Simulation summary

Calculations on the reaction SiMe3(NMe2) → SiMe3* + NMe2* (SiMe3(NMe2) = (dimethylamino)trimethylsilane) on clean tantalum (110) surface (1.23 nm² periodic slab model) with r2SCAN+rVV10 (remark: an unconfirmed saddle) yield a Bader charge of the reacting Ta atom at the transition state of -0.15 e, a Bader charge of the reacting Si atom at the transition state of 2.66 e and a Bader charge of the reacting N atom at the transition state of -1.47 e. Calculations on the reaction Ru-[C4H10Si]* + HfCl4 → Ru-HfCl3* + [C4H10Si]Cl at a full inhibitor layer of butylsilane (bound by SiH3(nBu) → SiC4H10* + H2; 6.3 per nm²) on clean ruthenium (0001) surface (lateral cell area 1.57 nm², under 10 Pa of gas) with transition-state theory on optB88-vdW//r2SCAN+rVV10 (remark: not checked against measurements; from a constrained structure, not a true saddle; the reference layer relaxed to a lower form; with estimated vibrations) yield a log10(k/s⁻¹) from the adsorbed state at 250 °C of -38.3. With r2SCAN+rVV10, we obtain for the reaction MoO2Cl2 → MoO2Cl* + Cl* on O-precovered Mo(110) (θ = 0.5 ML, threefold hollows, 2×1 structure) (1.12 nm² periodic slab model) (remark: this method missed its lab check on barriers; a bond of the adsorbed molecule is much longer than in the gas; a lower path may exist; its electronic state is in doubt; other bonds change too; the path was followed in a higher electronic state) an activation energy from the adsorbed state of 0.23 eV. With transition-state theory on optB88-vdW//r2SCAN+rVV10, we obtain for tetraisopropoxohafnium adsorbed on dimerized Si(100)-(2×1) surface saturated with one H atom per dimer atom (2.36 nm² periodic slab model) (remark: not checked against measurements) a log10 of the molecular desorption rate constant in s⁻¹ at 150 °C of 8.2, a log10 of the molecular desorption rate constant in s⁻¹ at 250 °C of 10.3, a log10 of the molecular desorption rate constant in s⁻¹ at 350 °C of 11.8 and a log10 of the molecular desorption rate constant in s⁻¹ at 450 °C of 12.8. With transition-state theory on HSE06-D3(BJ)//r2SCAN+rVV10, we obtain for the reaction Mo(CO)5* + H2 → Mo(CO)4(H2)* + CO on wurtzite CoO(0001) with 5.7 bridging OH per nm² (a model of cobalt's native oxide), carrying the product of Mo(CO)6 → Mo(CO)5* + CO (lateral cell area 1.40 nm², under 10 Pa of gas) (remark: not checked against measurements; a lower path may exist; the ligand could probably leave far faster unaided) an Arrhenius activation energy of the reaction from the adsorbed state at 250 °C of 1.19 eV, a log10(k/s⁻¹) from the adsorbed state at 250 °C of 1.3, a log10(k$_{rev}$/s⁻¹) at 250 °C of 11.6 and a base-10 logarithm of the reactive sticking coefficient, 250 °C of -11.3. Calculations on the reaction O-H* + Si2H6 → O-SiH3* + SiH4 on amorphous HfO$_{2}$ with 6.7×10¹⁴ OH/cm² (1.19 nm² periodic slab model) with r2SCAN+rVV10 (remark: one patch of a glass that a learned potential made) yield a newly formed Si-O bond length in the product of 1.62 Å. Calculations on the reaction Mo(CO)6 → Mo(CO)5* + CO* at a full inhibitor layer of CF3COOH (bound by CF3COOH → C2O2F3* + ½ H2; 5.6 per nm²), less one molecule per cell, on bare TiN(100) (1.78 nm² cell, gas at 10 Pa) with transition-state theory on r2SCAN+rVV10 (remark: not checked against measurements; from a constrained structure, not a true saddle; the product can fall back, so it assumes a further step that takes 1 s; with estimated vibrations) yield a log10(r$_{net}$ / s⁻¹) per site at 150 °C, competing reactions neglected of -16.9, a log10(r$_{net}$ / s⁻¹) per site at 250 °C, competing reactions neglected of -16.7 and a log10(r$_{net}$ / s⁻¹) per site at 350 °C, competing reactions neglected of -16.5. With transition-state theory on HSE06-D3(BJ)//r2SCAN+rVV10, we obtain for the reaction Mo(cht)(CO)3 → C10H7MoO3* + H* (by C-H scission; Mo(cht)(CO)3 = tricarbonyl(cycloheptatriene)molybdenum) on amorphous WO$_{3}$, OH coverage 4.1 nm⁻² (native WOx model) (lateral cell area 1.46 nm², under 10 Pa of gas) (remark: r2SCAN+rVV10 missed its lab check on sticking probabilities; a higher saddle may lie on the way; an unconfirmed saddle; an upper limit; one patch of a glass that a learned potential made; other bonds change too; the product can fall back, so it assumes a further step that takes 1 s; with estimated vibrations) a log10(r$_{net}$ / s⁻¹) per site at 150 °C, competing reactions neglected of -19.3, a log10(r$_{net}$ / s⁻¹) per site at 250 °C, competing reactions neglected of -18.6, a log10(r$_{net}$ / s⁻¹) per site at 350 °C, competing reactions neglected of -18.1 and a log10(r$_{net}$ / s⁻¹) per site at 450 °C, competing reactions neglected of -17.7. With r2SCAN+rVV10, we obtain for the reaction O-H* + Ru(tmm)(CO)3 → O-Ru(CO)3(tmm·H)* (Ru(tmm)(CO)3 = tricarbonyl(trimethylenemethane)ruthenium) on hydroxylated rutile SnO$_{2}$(110) (4.7 terminal and 4.7 bridging OH per nm²) (1.29 nm² periodic slab model) (remark: this method missed its lab check on barriers; a lower path may exist; other bonds change too; sensitive to the slab's thickness) an activation energy from the adsorbed state of 1.21 eV and an apparent barrier (transition state vs. separated reactants) of 0.66 eV. With transition-state theory on ωB97M-V//r2SCAN+rVV10, we obtain for bis(ethylcyclopentadienyl)ruthenium adsorbed on a full inhibitor layer of phenol (bound by phenol → C6H5O* + H*; 1.7 per nm²), less one molecule per cell, on amorphous Si$_{3}$N$_{4}$ with 4.3×10¹⁴ cm⁻² NH$_{2}$ and 4.3×10¹⁴ cm⁻² NH (1.16 nm² periodic slab model) (remark: not checked against measurements; one patch of a glass that a learned potential made; the slab has a lower form; with estimated vibrations) an Arrhenius E$_{a}$ for molecular desorption at 250 °C of 1.25 eV, a log10 of the molecular desorption rate constant in s⁻¹ at 150 °C of 3.4, a log10 of the molecular desorption rate constant in s⁻¹ at 250 °C of 6.2 and a log10 of the molecular desorption rate constant in s⁻¹ at 350 °C of 8.1. Calculations on (2,4-dimethylpentadienyl)(ethylcyclopentadienyl)ruthenium adsorbed on a full inhibitor layer of butanethiol (bound by BuSH → C4H9S* + ½ H2; 6.1 per nm²) on bare Cu(111) (1.48 nm² cell) with rev-vdW-DF2//r2SCAN+rVV10 (remark: not checked against measurements) yield an adsorption energy of the intact molecule, negative when bound of -0.40 eV. With transition-state theory on rev-vdW-DF2//r2SCAN+rVV10, we obtain for the reaction Hf(NMe2)4 → C8H23HfN4* + H* (by C-H scission; Hf(NMe2)4 = tetrakis(dimethylamido)hafnium) at a full inhibitor layer of dichlorodimethylsilane (bound by SiMe2Cl2 → SiC2H6* + 2 Cl*; 2.0 per nm²), less one molecule per cell, on bare W(110) (1.48 nm² cell, gas at 10 Pa) (remark: not checked against measurements; assumes that the H is carried off; with estimated vibrations) a log10(r$_{net}$ / s⁻¹) per site at 150 °C, competing reactions neglected of 0.3, a log10(r$_{net}$ / s⁻¹) per site at 250 °C, competing reactions neglected of -1.0 and a log10(r$_{net}$ / s⁻¹) per site at 350 °C, competing reactions neglected of -1.9. With HSE06-D3(BJ)//r2SCAN+rVV10, we obtain for the reaction O-[C3H9Si]* + MoCl5 → O-MoCl4* + [C3H9Si]Cl at a full inhibitor layer of (dimethylamino)trimethylsilane (bound by SiMe3(NMe2) + H* → SiC3H9* + C2H7N; 2.5 per nm²) on (101) face of α-cristobalite (SiO$_{2}$) bearing 4.9 single silanol groups per square nanometer (1.63 nm² periodic slab model) (remark: not checked against measurements) an energy change of reaction from isolated reactants to adsorbed products of 0.05 eV and an overall energy change of reaction from isolated reactants to isolated products of -0.20 eV. With transition-state theory on optB88-vdW//r2SCAN+rVV10 (no better than guessing on published processes), we obtain for the initial uptake of (cyclopentadienyl)indium with no inhibitor on bare Mo(110) as against amorphous HfO$_{2}$ with 6.7 × 10¹⁴ OH/cm² (at 10 Pa precursor) (remark: r2SCAN+rVV10 missed its lab check on sticking probabilities; first steps on ideal surfaces, not a film's selectivity; one patch of a glass that a learned potential made; this approach missed its lab check on selectivity; uptake on Mo(110) may be too high) an orders of magnitude by which uptake on Mo(110) is faster than on HfO$_{2}$ at 350 °C of 2.6. With transition-state theory on r2SCAN+rVV10 (no better than guessing on published processes), we obtain for the initial uptake of dicarbonyl(cyclopentadienyl)(ethyl)ruthenium with no inhibitor on TiN(100) (bare) vs. a-Si$_{3}$N$_{4}$ (NH$_{2}$: 4.3 nm⁻², NH: 4.3 nm⁻²) (at 10 Pa precursor) (remark: this method missed its lab check on sticking probabilities; first steps on ideal surfaces, not a film's selectivity; one patch of a glass that a learned potential made; the limits are for a further step that takes 1 s or no time; the slab has a lower form; this approach missed its lab check on selectivity; uptake on TiN(100) may be too high) a lower-bound estimate of the decadic logarithm of the uptake-rate ratio of TiN(100) to Si$_{3}$N$_{4}$ at 250 °C of 10.4, a lower-bound estimate of the decadic logarithm of the uptake-rate ratio of TiN(100) to Si$_{3}$N$_{4}$ at 350 °C of 8.4, an upper bound on log10(r_TiN(100)/r_Si$_{3}$N$_{4}$) at 250 °C of 11.8 and an upper bound on log10(r_TiN(100)/r_Si$_{3}$N$_{4}$) at 350 °C of 12.1. With r2SCAN+rVV10, we obtain for the reaction O-H* + Ru(EtCp)2 → O-Ru(EtCp)* + EtCpH (Ru(EtCp)2 = bis(ethylcyclopentadienyl)ruthenium) at a full inhibitor layer of acetic acid (bound by AcOH + OH* → C2H3O2* + H2O; 3.8 per nm²), less one molecule per cell, on disordered RuO$_{2}$ on Ru(0001) with an OH density of 3.8 nm⁻² (ruthenium native-oxide model) (1.57 nm² periodic slab model) (remark: one patch of a glass that a learned potential made; the reference layer relaxed to a lower form) a d$_{TS}$(H–C), reacting atoms of 1.33 Å, a d$_{TS}$(Ru–O), reacting atoms of 2.04 Å, a d$_{TS}$(O–H), reacting atoms of 1.23 Å, a reacting Ru-C distance at the transition state, shortest of 5 of 2.40 Å and a longest reacting Ru–C distance at the TS (of 5) of 3.91 Å.